DFT results

crystal  symmetry  system  functional  remark  result
TiTaNbIr  F-43m  -  GGA-PBEsol  -  energy of formation -0.49 eV/atom
Li2CdSiS4(100) surface  I-4  14.0 Å thick film  HSE06 hybrid DFT  -  electron affinity 2.60 eV
BaCa2Zn2Ga2  R-3m  -  r2SCAN meta-GGA  -  energy of formation -0.41 eV/atom
Hf2ZrSn2S10  Cm  -  rVV10  doubtful: the gap is so narrow that the bands may be inverted  mean electron mass 0.48 m_e